First-principles data

compound & symmetry & system & theory & remark & result \\
\hline
cubic Li$_{3}$Bi & - & - & PBE+D3(BJ) & - & volume 17.7 Å³ per atom \\
hexagonal Mn$_{6}$PtAl$_{2}$ & P-62m & pressurized to 15 GPa & GGA-PBEsol & doubtful & change in volume -5.406 % \\